HSE06 run on As2Se2S (space group C2/m), S on the As site, crystallographic site 4i, (x, y, z) = (0.11, 0, 0.42) (remark: further charges may be stable) finished: transition level ε(+1/-1) measured from the VBM = 0.27 eV, transition level ε(+1/-1) measured down from the CBM = 0.84 eV, transition level ε(-1/-3) measured from the VBM = 0.80 eV, transition level ε(-1/-3) measured down from the CBM = 0.31 eV